Computed values

osmium in P63/mmc, freestanding 1.08 nm (0001) film, 5 atomic layers thick, top surface covered by an ordered hydrogen overlayer at 7.7 atoms nm⁻² by RPBE on rescaled r²SCAN geometries (remark: not checked against measurements) => adsorption energy per H atom (against ½ H2, negative if bound, without zero-point energy) -0.36 eV
silver in Fm-3m, freestanding 1.19 nm (111) film, 5 atomic layers thick, top surface covered by an ordered hydrogen overlayer at 6.9 atoms nm⁻² by RPBE on rescaled r²SCAN geometries (remark: not checked against measurements) => adsorption energy per H atom (against ½ H2, negative if bound, without zero-point energy) 0.33 eV
tantalum nitride in P-6m2, freestanding 0.72 nm (0001) film, 5-atomic-layer slab, Ta termination on both surfaces, ordered H overlayer adsorbed on the upper one at a coverage of 6.7 atoms/nm² by DFT (r2SCAN) (remark: not checked against measurements; magnetic here, unlike the bulk, perhaps spuriously; not relaxed again in its lowest spin state) => adsorption energy per H atom (against ½ H2, negative if bound, without zero-point energy) -1.43 eV